Calculated properties

1. AlP (301) surface [P4$_{2}$/mnm]: DFT-r2SCAN surface formation energy 0.84 J/m²
2. HgZnSiSe4 [I-4], (101) surface: r2SCAN+rVV10 surface formation energy 0.36 J/m²
3. LaLuO3 [Pnma], (001) surface: DFT-r2SCAN surface formation energy 1.30 J/m²
4. MgZnO$_{2}$ (102) surface [P$\bar{4}$m2]: DFT-r2SCAN surface formation energy 1.69 J/m²
5. Cu$_{2}$ZnGaSi$_{2}$P$_{3}$S$_{3}$ (10$\bar{1}$0) surface [P3$_{1}$]: DFT-r2SCAN (remark: may be polar) surface formation energy 0.74 J/m²
6. CaCuZnTa2N5 [Cc], (100) surface: DFT-r2SCAN surface formation energy 0.92 J/m²
7. LiNiAsO4 [P2/c], (10-1) surface: r2SCAN+U surface formation energy 0.62 J/m²
8. ZnPdIn$_{2}$Te$_{4}$ (001) surface [I$\bar{4}$2m]: DFT-r2SCAN surface formation energy 0.26 J/m²
9. Y$_{4}$NiRh$_{2}$Pd (01$\bar{1}$5) surface [R$\bar{3}$m], spin-restricted: DFT-PBEsol surface formation energy 1.29 J/m²
10. Te$_{3}$Se$_{3}$ (11$\bar{2}$3) surface [R$\bar{3}$]: r2SCAN+rVV10 surface formation energy 0.22 J/m²
11. In5F12 [Im-3], (110) surface: r2SCAN+rVV10 surface formation energy 0.23 J/m²
12. Pd$_{5}$Cu$_{2}$In$_{2}$ (110) surface [P4/mmm]: DFT-r2SCAN surface formation energy 1.24 J/m²
13. NaYB8 [Cmmm], (311) surface: DFT-r2SCAN surface formation energy 1.95 J/m²
14. CdSeS [P213], (201) surface: r2SCAN+rVV10 surface formation energy 0.58 J/m²
15. LuGa$_{2}$Al (110) surface [Cmcm]: DFT-r2SCAN surface formation energy 1.09 J/m²
16. Ga3GeSbAs2 [Imm2], (100) surface: r2SCAN+rVV10 surface formation energy 0.85 J/m²
17. HfSnO$_{4}$ (021) surface [Pmn2$_{1}$]: DFT-r2SCAN surface formation energy 1.37 J/m²
18. (SOF$_{3}$)(BF$_{4}$) [R3m], (12$\bar{3}$2) surface plane: r2SCAN+rVV10 surface formation energy 0.23 J/m²
19. Y$_{4}$BiSe$_{3}$ (100) surface [Pm$\bar{3}$m]: r2SCAN+rVV10 surface formation energy 0.57 J/m²
20. KAcS2 [R-3m], (0001) surface: r2SCAN+rVV10 surface formation energy 0.54 J/m²
21. ZrTe$_{2}$Br$_{5}$ (021) surface [C2/m]: r2SCAN+rVV10 surface formation energy 0.21 J/m²
22. Ba$_{2}$C$_{3}$ (111) surface [I$\bar{4}$3d]: DFT-r2SCAN surface formation energy 0.60 J/m²
23. MgAl$_{3}$GeN$_{5}$ (100) surface [P2$_{1}$]: DFT-r2SCAN surface formation energy 2.15 J/m²
24. NaCdBSe$_{3}$ (11$\bar{1}$) surface [Cc]: r2SCAN+rVV10 surface formation energy 0.48 J/m²
25. LaCu$_{4}$P$_{3}$ (113) surface [P4/nmm]: DFT-r2SCAN surface formation energy 0.86 J/m²
26. RhInP (311) surface [F$\bar{4}$3m]: DFT-r2SCAN (remark: perhaps lowered by a distortion) surface formation energy 0.56 J/m²
27. Tl2Pd2O5 [P42/mmc], (210) surface: DFT-r2SCAN surface formation energy 0.87 J/m²
28. Mg(OH)Br [P63mc], (20-21) surface: r2SCAN+rVV10 surface formation energy 0.33 J/m²
29. CsTlZrTe$_{2}$Se (100) surface [P2$_{1}$/c]: DFT-r2SCAN surface formation energy 0.07 J/m²
30. Zn$_{3}$FeSe$_{4}$ (010) surface [Pmm2]: DFT-r2SCAN surface formation energy 0.42 J/m²
31. BaLa4Si3O13 [P-6], (0001) surface: DFT-r2SCAN (remark: may be polar) surface formation energy 1.62 J/m²
32. La2O2(CO3) [Cmcm], (100) surface: DFT-r2SCAN surface formation energy 0.64 J/m²